Simulation summary

a-In-Ga-Zn-O (In:Ga:Zn = 5:1:6) containing an Cl_i defect by HSE06 (remark: a learned potential made the glass; not checked against measurements; a lower hop is often missed; one hop doesn't show how mobile it is) -> standard deviation over sites of the lowest single-hop barrier (charge -1, Cl moves to another place) 0.52 eV
amorphous In-Ga-Zn-O (In:Ga:Zn = 1:2:1), O atom (bonded to 1 In, 1 Ga and 1 Zn; 3.17 Å from the defect) at an O vacancy (charge 0; the missing O was bonded to 1 In and 2 Ga; nearest metals Ga at 1.6 Å, Ga at 1.6 Å, In at 2.9 Å, Ga at 3.1 Å and Zn at 3.1 Å) by r2SCAN (remark: such values missed their lab check; a learned potential made the glass) -> quadrupole coupling C_Q of ¹⁷O 5.30 MHz, field-gradient asymmetry η 0.60
the aqueous cleavage of the Si-N bond of Si(OPO(OH)2)(OH)2-NHSiH3 (a cluster model of nitride in phosphoric acid) by HF2⁻ with NH4⁺, 3 further explicit waters, etchant at 1 mol/L, its parts already together, associative path by PBE0-D3(BJ)/SMD//B3LYP-D4 (remark: this method missed its lab check) -> Gibbs energy of the reactant complex relative to the separated reactants (25 °C) -11.5 kJ/mol, Gibbs energy of the first transition state relative to the separated reactants (Si-F forms and H transfer, 25 °C) 10.4 kJ/mol, Gibbs energy of the intermediate relative to the separated reactants (adduct, 25 °C) -43.5 kJ/mol, Gibbs energy of the second transition state relative to the separated reactants (Si-N breaks, 25 °C) -28.8 kJ/mol, Gibbs energy of the product complex relative to the separated reactants (25 °C) -83.9 kJ/mol
one N atom on free-standing graphene with a divacancy whose 4 rim atoms each carry one H by rev-vdW-DF2 on r2SCAN+rVV10 geometries (remark: r2SCAN+rVV10 missed the one such barrier measured; partly strain, at r2SCAN+rVV10's lattice constant) -> energy relative to the free atom (at the transition state for passing through) -0.52 eV, energy relative to ½ N2 (at the transition state for passing through) 4.60 eV, energy relative to an adatom on the pristine sheet (at the transition state for passing through) 0.27 eV
baddeleyite-type hafnium dioxide, Cu_i-Sc_Hf associate, charge +1, spin 1/2, about C1 symmetry, nucleus: O with 1 Cu at 1.91 Å, 2 Hf at 2.11 to 2.18 Å and 1 Sc at 2.21 Å, 1.91 Å from the atom with the most spin by DD-PBE0 on HSE06 geometries -> isotropic ¹⁷O hyperfine coupling a -41.1 MHz, axial ¹⁷O hyperfine coupling b (A∥ = a + 2b) -16.1 MHz, quadrupole coupling eQVzz/h of ¹⁷O -3.47 MHz, net spin on the atom (in its Voronoi cell) 0.090 electrons
elemental silicon-I, Ag_Si center, charge +1, spin 1, about Cs symmetry, nucleus: Si with 3 Si at 2.33 to 2.35 Å and 1 Ag at 2.49 Å, with the most spin by r2SCAN on HSE06 geometries (remark: the ground state is unsure; the isotropic part lacks core polarization) -> isotropic ²⁹Si hyperfine coupling a -54.2 MHz, axial ²⁹Si hyperfine coupling b (A∥ = a + 2b) -18.4 MHz
m-Hf0.5Zr0.5O2 (110) slab in vacuum (P21/c, 8 cation layers), Hf and Zr in alternate planes, with 3 NH3 taken up on each face per 38 Å² cell by r2SCAN+rVV10 (remark: not checked against measurements) -> surface stress along the cell's 5.27 Å edge (positive if tensile) -0.53 N/m, surface stress perpendicular to the cell's 5.27 Å edge (positive if tensile) 0.52 N/m, magnitude of the shear surface stress along the cell's 5.27 Å edge 0.20 N/m
BP (F-43m) with 3.12% of the B atoms replaced by Sn (1.3×10²¹ cm⁻³), periodic array of neutral dopants, at the undoped r2SCAN lattice, no spin-orbit coupling by LAK on r2SCAN geometries (remark: not checked against measurements) -> band velocity relative to the undoped band's (corrected for the array's band folding, at the Fermi surface) 1, spectral weight kept by the unfolded band (at the Fermi surface) 79 %, share of the band on Sn (at the Fermi surface) 6.6 %, share of the band on the replaced atom before doping (at the Fermi surface) 1.2 %
V_O near the a-La2O3/a-SiO2 interface, 0.1 Å into the amorphous SiO2 from interface 2, at a site bonded to 2 La + 1 Si by r2SCAN (remark: one site in one model; a metastable level in HSE06; a nearby site is lower; a lower state of another sort isn't counted; includes a wider rearrangement of the stack; not converged with the cell's size; the same calculation in HSE06 missed its lab check) -> transition level above valence band of amorphous La2O3 (+2/+1) 2.85 eV
amorphous In-Ga-Zn oxide (In:Ga:Zn = 5:1:3), In atom (bonded to 6 O at 2.18 to 2.39 Å), defect-free, quenched sample 5 by r2SCAN (remark: such values missed their lab check, which had only other elements; a learned potential made the glass) -> quadrupole coupling C_Q of ¹¹⁵In 200 MHz, field-gradient asymmetry η 0.55
single-silanol-terminated (101) surface of α-cristobalite SiO2 with a hydroxyl density of 4.9 nm⁻², etch step (*O)3SiF + HF(g) + H2O(g) → (*O)2SiF2 + *OH + H2O(g) (HF breaking the Si-O back bond, with H2O as the proton's relay; biaxially strained by -2%), 1.57 nm² cell by transition-state theory on HSE06-D3(BJ)//r2SCAN+rVV10 with a CCSD(T) cluster correction (remark: r2SCAN+rVV10 missed its lab check on barriers) -> log10 of the rate constant of crossing the barrier in s⁻¹ (from the adsorbed state, 25 °C) -13.5, log10 of the rate constant of crossing the barrier in s⁻¹ (from the adsorbed state, 250 °C) -2.8, log10 of the rate constant of crossing the barrier in s⁻¹ (from the adsorbed state, 600 °C) 2.8
monoclinic zirconium oxide (P2_1/c), F_i-Ca_Zr associate, charge -3, atom: O with 3 Zr at 1.99 to 2.86 Å, 1 Ca at 2.35 Å, 1 F at 2.39 Å and 1 O at 2.43 Å, 2.3 Å from the defect by r2SCAN -> Bader charge of O (ground state) -1.28 e, change in the Bader charge of O (from the perfect crystal) 0.02 e
H2* → 2H* step on Ru(10-15) precovered with N,N'-dimethylacetamidinate (Me-amd) at 2.4 per nm², 1.69 nm² cell, Me-amd: N,N'-dimethylacetamidinate by harmonic transition-state theory on r2SCAN+rVV10//rev-vdW-DF2 (remark: the same calculation in rev-vdW-DF2 missed its lab check on clean surfaces' barriers; any barrier to entering the layer is left out) -> log10 of the reaction probability per collision from the gas (300 °C, if the layer doesn't block it) 0.0
Si2H6* → SiH3SiH2* + H* step on Co/Si-terminated CoSi(100) carrying 1.3 preadsorbed N,N'-diisopropylacetamidinate (iPr-amd) ligands per nm², 1.56 nm² cell, iPr-amd: N,N'-diisopropylacetamidinate by optB88-vdW//rev-vdW-DF2 (remark: not checked against measurements; it may split as it lands) -> reaction energy (each species adsorbed separately) -0.51 eV
layer of (001)-oriented m-HfO2 with an amorphous SiO2 underlayer, Si atom (bonded to 4 O at 1.57 to 1.75 Å; 2.6 Å from the defect's centre; 1.1 Å into the amorphous SiO2 from the interface) at an O vacancy (charge +2; 1.9 Å into the amorphous SiO2 from the interface) in a stack by HSE06 (remark: one small model of the interface; includes a wider rearrangement of the stack) -> intrinsic-atomic-orbital (IAO) charge of Si (ground state) 1.80 e
amorphous oxide of In and Ga in the atomic ratio 1:5, O atom (neighbours Ga at 1.88 Å (which has 4 O), Ga at 1.88 Å (4 O), Ga at 1.94 Å (4 O); 2.22 Å from the defect) at an O vacancy (charge +2; the missing O was bonded to 2 In and 2 Ga; nearest metals Ga at 1.7 Å, Ga at 2.2 Å, In at 2.5 Å, In at 2.9 Å and Ga at 3.1 Å) by r2SCAN ΔSCF (remark: not checked against measurements; a learned potential made the glass; includes a lasting rearrangement of the glass; without the cell's charged background, about 0.2 eV higher per unit of positive charge) -> core-level O 1s binding-energy shift (relative to its element's mean in the defect-free film) 1.09 eV